Calculated properties

| crystal | symmetry | theory | CIELAB lightness L* | CIE 1976 a* coordinate | CIELAB b* (+ yellow, − blue) | CIELAB chroma C* |
|---|---|---|---|---|---|---|
| Zn11YSi | C2/m, No. 12 | r2SCAN meta-GGA | 87 | -1 | -1 | 1 |
| Cu2TlTe2 | I4/mmm, No. 139 | r2SCAN meta-GGA | 66 | -3 | -11 | 12 |
| Cu5PdLa2 | Cmcm, No. 63 | r2SCAN meta-GGA | 76 | 6 | 1 | 7 |
| InRuLa | C2/m, No. 12 | r2SCAN meta-GGA | 79 | 1 | 1 | 1 |
| Ag6Pt2Pd | C2/m, No. 12 | r2SCAN meta-GGA | 80 | -1 | 1 | 1 |
| TbPo | Fm-3m, No. 225 | r2SCAN+rVV10 | 53 | 23 | 1 | 24 |
| Zr6Rh5Pd | Immm | r2SCAN meta-GGA | 70 | 10 | 10 | 14 |
| RuLuGe | Pnma, No. 62 | r2SCAN meta-GGA | 75 | -1 | 2 | 3 |
| PdCaBa2O6 | Fm-3m, No. 225 | r2SCAN meta-GGA | 40 | -10 | -10 | 14 |
| Y2VCoSi2C | Cm | r2SCAN meta-GGA | 74 | 0.00 | 1 | 1 |
| Y6Sb2Te3Se | C2/m | r2SCAN+rVV10 | 56 | 0.00 | -8 | 8 |
| NiY2Sb4 | P-4m2, No. 115 | r2SCAN+rVV10 | 74 | 8 | 10 | 13 |